DFT (r2SCAN) gives PtCuAl [Imma] a density of states within about 0.2 eV of the Fermi energy of 0.366 states/eV per atom.
HSE06+BSE predicts that Br4C [#15] (8 GPa) has a binding energy Eb of the lowest-energy direct exciton of 0.779 eV and a 589 nm refractive index with excitonic contributions included of 2.331. In the lab, Br4C (monoclinic, C2/c) at ambient pressure shows a refractive index of 1.726 (at 589 nm, greatest principal value).